Simulation summary

Crystal; Space group; Theory; Result
TaCo₂Ni; P4/mmm; MACE-MPA-0 (machine-learned potential); bulk modulus B 254 GPa
Ge2S3; C2/m; r²SCAN+rVV10; average distance from the Ge site to its 6 nearest neighbors 2.512 Å